| Formula | Space group | Method | Remark | ΔE$_{f}$ [eV/atom] |
|---|---|---|---|---|
| ordered Zr$_{0.25}$Ti$_{0.75}$B | #25 | optB86b-vdW | doubtful: it includes the strain energy of another functional's geometry | -0.8 |
| Zn2Cd4Te5Se | Cm | r2SCAN meta-GGA | - | -0.6 |
| LaMg$_{2}$O$_{6}$Ta | #148 | DFT (PBEsol) | - | -2.9 |
| CsPbSb | #160 | SCAN | doubtful: it includes the strain energy of another functional's geometry | -0.4 |